Task: estimate the PBE0-D3(BJ) result for the gas-phase reaction Hf(OtBu)4 + H2S → Hf(OtBu)3(SH) + tBuOH (remark: not checked against measurements).
Answer: reaction enthalpy at 298 K 30.3 kJ/mol and reaction entropy at 298 K and 1 bar 11 J/(mol K)

Task: estimate the B2GP-PLYP-D3(BJ)//ωB97X-D3(BJ) result for the gas-phase dissociation GeMe2 → GeMe + CH3 (remark: not checked against measurements; a structure keeps a stray imaginary mode).
Answer: bond dissociation energy at 0 K 2.69 eV

Task: estimate the r2SCAN+rVV10 result for the reaction Si-N + H2O → Si-OH + H-N of one molecule with one Si-N bond in amorphous SiCN:H with a hydrogen content of 21 at.% (simulation cell Si₄₆N₃₂C₂₆H₂₈) (minimum from a search over such bonds) (remark: this method missed its lab check on reaction energies; the glass is a bond-switching model; this glass's gap and easiest reactions may be those of defects).
Answer: reaction energy (from the free gas and the empty glass, negative if favourable) -1.79 eV

Q: What does HSE06 give for interstitial As in zinc-blende AlP (space group F-43m) (with the pure elements as reservoirs) (remark: a lower state may be missing; the guest may have taken a host atom's site; not checked against measurements)?
A: The formation energy with Fermi level at valence band top (charge +3) is 1.98 eV.

Q: What does r2SCAN on HSE06 geometries give for N_{Al} in wurtzite aluminum nitride (space group P6₃mc, no. 186) (charge -1, spin 1/2, about Cs symmetry, nucleus: N with 4 Al at 1.80 to 2.22 Å, 2.7 Å from the atom with the most spin) (remark: in a test radical the isotropic part was over 25% off the all-electron value)?
A: The isotropic ¹⁴N hyperfine coupling a is 3.37 MHz and the axial ¹⁴N hyperfine coupling b (A∥ = a + 2b) is 1.77 MHz.

Task: estimate the binary-encounter-Bethe (BEB) theory on Hartree-Fock orbitals with an ωB97M-V threshold result for gaseous SiH2(SMe2) (name: (dimethyl sulfide)dihydridosilicon) (remark: not checked against measurements).
Answer: electron-impact ionization rate coefficient (Maxwellian electrons, kT = 2 eV) 1.1e-15 m³/s, electron-impact ionization rate coefficient (Maxwellian electrons, kT = 3 eV) 6e-15 m³/s, electron-impact ionization rate coefficient (Maxwellian electrons, kT = 5 eV) 2.8e-14 m³/s and electron-impact ionization rate coefficient (Maxwellian electrons, kT = 10 eV) 1.2e-13 m³/s

Q: What does HSE06 ΔSCF on r2SCAN+rVV10 geometries give for a surface Hf atom (bonded to 6 O, and to Cl of the adsorbate; 1.6 Å below the adsorbate-free surface's top heavy atom; one of 2 alike) beside intact adsorbed HfCl4 on monoclinic HfO₂(1̄11) hydroxylated to 2.3 bridged and 2.3 terminal OH groups/nm² (coverage 0.76 × 10¹⁴ cm⁻²) (remark: its lab check passed, but had no case like this; partly dissociated, with a bond stretched by over 18%; its calibration, in a metal, may not carry over; at best metastable, as a reacted form is lower; a bond of the surface opens; less sure for a transition metal in a compound)?
A: The core-level Hf 4f7/2 binding energy (from the vacuum level of the adsorbate-free surface, calibrated to one measured line) is 21.50 eV.

Q: What does HSE06-D3//r2SCAN+rVV10 give for atomic O adsorbed on fluorinated bixbyite In2O3(111), with 10.1 F per nm² (coverage of 0.56 × 10¹⁴ cm⁻²) (remark: not checked against measurements; one of several forms of this termination; a bond of the surface opens)?
A: The adsorption energy (negative if bound) is -1.55 eV and the adsorption energy (against half a free O2 molecule) is 1.16 eV.

Q: What does optB88-vdW on rev-vdW-DF2 geometries give for an ordered monolayer of the thiol C18H38S (R-SH → RS* + ½ H2, R = octadecyl) on bare Pt(111) (4.28 molecules per nm², 2 per cell) (remark: this kind of calculation missed its lab check; such changes were mostly too negative; noisy by about 0.05 eV)?
A: The change in work function on coating is -2.22 eV.

Q: What does PBEsol give for Zn-Zr co-doped wurtzite GaN with 4.17% Zn and 4.17% Zr on the cation sites (fully relaxed, single Ga₄₄Zn₂Zr₂N₄₈ SQS) (remark: not checked against measurements)?
A: The static permittivity perpendicular to c (at fixed strain) is 10.53 and the static permittivity along c (at fixed strain) is 11.92.

Task: estimate the HSE06 result for interstitial Ru in alpha-AlF3 (space group R-3c) (with the pure elements as reservoirs) (remark: a lower state may be missing; the guest may have taken a host atom's site; a hybrid suits this metal reservoir poorly; not checked against measurements).
Answer: formation energy with Fermi level at valence band top (charge +4) -8.37 eV and formation energy with Fermi level at valence band top (charge +3) -7.64 eV

Task: estimate the r2SCAN result for an O atom (bonded to 2 Ga and 1 Zn; to 1 In, 2 Ga and 1 Zn without the defect; 3.77 Å from the defect) at interstitial H (charge +1; as a hydroxyl; nearest metals Ga at 2.3 Å, In at 2.4 Å, Ga at 2.5 Å, Ga at 2.8 Å and In at 3.0 Å) in amorphous In-Ga-Zn oxide (In:Ga:Zn = 2:1:1) (remark: such values missed their lab check; a learned potential made the glass; the sign means little, as η is near 1).
Answer: quadrupole coupling C_Q of ¹⁷O 2.97 MHz and field-gradient asymmetry η 0.98